Simulation summary

Compound	System	Theory	Remark	Result
amorphous-phase Ga2O3	O atom (bonded to 3 Ga; 2.46 Å from the defect) at an O vacancy holding one H (charge -1; as H on metal; the missing O was bonded to 3 Ga; nearest metals Ga at 1.3 Å, Ga at 1.6 Å, Ga at 2.6 Å, Ga at 3.5 Å and Ga at 3.5 Å)	r2SCAN	such values missed their lab check; a learned potential made the glass; metals trap two of the electrons, and in HSE06 such forms are almost never as stable as charge +1	¹⁷O C_Q 4.39 MHz; electric field gradient asymmetry parameter 0.56
amorphous In-Ga-Zn oxide (In:Ga:Zn = 4:1:1)	O atom (bonded to 2 In and 2 Ga; 2.45 Å from the defect) at an O vacancy holding one H (charge -1; as H on metal; the missing O was bonded to 3 In and 1 Ga; nearest metals In at 1.6 Å, In at 1.7 Å, In at 2.5 Å, In at 3.3 Å and In at 3.4 Å)	r2SCAN	such values missed their lab check; a learned potential made the glass; it may ionize in a larger cell; metals trap two of the electrons, and in HSE06 such forms are almost never as stable as charge +1	¹⁷O C_Q -2.20 MHz; electric field gradient asymmetry parameter 0.37
InGaZnO4 in a low-density amorphous state at 5.53 g/cm³	O atom (bonded to 3 In; to 3 In and 1 Zn without the defect; 3.10 Å from the defect) at an O vacancy holding one H (charge -1; as H on metal; the missing O was bonded to 1 In and 2 Zn; nearest metals Zn at 1.2 Å, In at 1.9 Å, Zn at 2.1 Å, Ga at 3.1 Å and Zn at 3.7 Å)	LAK on r²SCAN geometries	such values missed their lab check; a learned potential made the glass; metals trap two of the electrons, and in HSE06 such forms are almost never as stable as charge +1; includes a lasting rearrangement of the glass; the sign means little, as η is near 1	¹⁷O C_Q 4.08 MHz
amorphous InGaO_x (In/Ga = 3/1)	O atom (bonded to 2 In and 1 Ga; 1.77 Å from the defect) at interstitial H (charge -1; as a hydroxyl; nearest metals In at 2.6 Å, In at 2.8 Å, In at 2.8 Å, In at 2.9 Å and Ga at 3.0 Å)	r2SCAN	such values missed their lab check; a learned potential made the glass; the structure isn't a minimum in HSE06; it may ionize in a larger cell; metals trap two of the electrons, and in HSE06 such forms are almost never as stable as charge +1; includes a lasting rearrangement of the glass	¹⁷O C_Q 4.98 MHz; electric field gradient asymmetry parameter 0.32
non-crystalline In–Ga–Zn oxide with [In]:[Ga]:[Zn] = 3:1:2	O atom (bonded to 1 In, 1 Ga and 1 Zn at 1.85 to 2.19 Å), defect-free, quenched sample 7	HSE06 on r²SCAN geometries	such values missed their lab check; a learned potential made the glass	¹⁷O C_Q 4.65 MHz
amorphous In-Ga-Zn oxide (In:Ga:Zn = 1:1:2)	O atom (bonded to 1 In and 3 Zn; 3.57 Å from the defect) at an O vacancy (charge 0; the missing O was bonded to 1 In, 1 Ga and 2 Zn; nearest metals Ga at 1.7 Å, Zn at 1.7 Å, In at 1.8 Å, Zn at 2.3 Å and In at 3.4 Å)	HSE06 on r²SCAN geometries	such values missed their lab check; a learned potential made the glass	¹⁷O C_Q 1.66 MHz
amorphous InZnO_x (In/Zn = 1/1)	O atom (bonded to 3 In and 1 Zn at 2.11 to 2.45 Å), defect-free, quenched sample 2	HSE06 on r²SCAN geometries	such values missed their lab check; a learned potential made the glass; the sign means little, as η is near 1	¹⁷O C_Q 3.55 MHz
non-crystalline In–Ga–Zn oxide with [In]:[Ga]:[Zn] = 4:2:3	O atom (bonded to 2 In and 1 Zn; to 3 In without the defect; 1.58 Å from the defect) at interstitial H (charge -1; as a hydroxyl; nearest metals In at 2.6 Å, In at 2.7 Å, In at 2.8 Å, In at 2.8 Å and Zn at 3.1 Å)	HSE06 on r²SCAN geometries	such values missed their lab check; a learned potential made the glass; it may ionize in a larger cell; metals trap two of the electrons, and in HSE06 such forms are almost never as stable as charge +1; includes a lasting rearrangement of the glass	¹⁷O C_Q 3.14 MHz
amorphous In-Ga-Zn oxide (In:Ga:Zn = 1:1:4)	O atom (bonded to 1 Ga and 3 Zn; 3.84 Å from the defect) at an O vacancy (charge +2; the missing O was bonded to 2 In and 2 Zn; nearest metals Zn at 2.4 Å, In at 2.4 Å, In at 2.4 Å, Zn at 2.9 Å and Zn at 3.4 Å)	HSE06 on r²SCAN geometries	such values missed their lab check; a learned potential made the glass	¹⁷O C_Q -3.98 MHz
non-crystalline In–Ga–Zn oxide with [In]:[Ga]:[Zn] = 2:1:2	O atom (bonded to 1 In and 3 Ga; 2.77 Å from the defect) at an O vacancy holding two H (charge +2; as one H on metal and a hydroxyl; the missing O was bonded to 2 In, 1 Ga and 1 Zn; nearest metals Zn at 1.9 Å, In at 2.2 Å, Ga at 2.4 Å, In at 2.6 Å and Zn at 3.2 Å)	HSE06 on r²SCAN geometries	such values missed their lab check; a learned potential made the glass	¹⁷O C_Q 1.68 MHz
non-crystalline In–Ga–Zn oxide with [In]:[Ga]:[Zn] = 1:2:1	O atom (bonded to 1 In, 1 Ga and 2 Zn; to 1 Ga and 2 Zn without the defect; 3.78 Å from the defect) at an O vacancy holding one H (charge -1; as H on metal; the missing O was bonded to 1 In, 2 Ga and 1 Zn; nearest metals Zn at 1.8 Å, In at 2.2 Å, Ga at 2.4 Å, Ga at 3.1 Å and Zn at 3.4 Å)	HSE06 on r²SCAN geometries	such values missed their lab check; a learned potential made the glass; it may ionize in a larger cell; metals trap two of the electrons, and in HSE06 such forms are almost never as stable as charge +1	¹⁷O C_Q 3.95 MHz
non-crystalline In–Ga–Zn oxide with [In]:[Ga]:[Zn] = 5:1:3	O atom (bonded to 2 In and 2 Zn; 3.96 Å from the defect) at an O vacancy (charge +2; the missing O was bonded to 3 In and 1 Zn; nearest metals Zn at 2.1 Å, In at 2.5 Å, In at 2.8 Å, In at 2.9 Å and Zn at 3.2 Å)	r2SCAN	such values missed their lab check; a learned potential made the glass; includes a lasting rearrangement of the glass	¹⁷O C_Q 1.31 MHz; electric field gradient asymmetry parameter 0.79